{"formula": "clean Ir(111) surface", "case": "surface Ir atom (bonded to 9 Ir, and to Si of the adsorbate; 0.1 Å above the adsorbate-free surface's top heavy atom; one of 2 alike) beside reacted SiH2 (split into SiH (on Ir) and H (on Ir)), θ = 0.98 nm⁻²", "xc": "r2SCAN on r2SCAN+rVV10 geometries", "remark": "other products may be lower", "Bader charge on Ir in the ground state [e]": -0.49, "Bader charge on Ir in the core-hole state, including the charge of the hole [e]": -0.59}